First-principles data

Calculations on the (101̄0) facet of trigonal F₆Li₂Zr (4.3 Å thick layer) with PBEsol yield an ionization potential of 8.69 eV.
Calculations on a (100) film of BaHCl (about 9 Å thick) with PBE0@PBE yield an ionization potential of 5.97 eV.
Calculations on the (010) surface of HfZrO4 [Cmmm] (6.9 Å film) with WC yield an ionization potential of 7.32 eV.
Calculations on the (0 1 0) facet of indium gallium aluminum phosphide (InGaAlP₃) [Cm] (5.9 Å thick layer) with HSE06@PBE yield an ionization potential of 5.90 eV.
With HSE06, we obtain for the (001) surface of rock-salt CaTe [Fm-3m] (18.9 Å film) an ionization potential of 5.07 eV.
Calculations on the (112̄0) facet of GeSi₃Sn₂ [P3m1] (6.2-Å-thick slab passivated with hydrogen) with PBE+D3 yield an ionization potential of 4.77 eV.
With AM05, we obtain for the (0 1 0) facet of marcasite-type OsP₂ (11.8 Å thick layer) an ionization potential of 5.23 eV.
Calculations on the (1 1 0) facet of zincblende GeSi [F4̄3m] (9.8-Å-thick slab passivated with hydrogen) with HSE06 yield an ionization potential of 4.92 eV.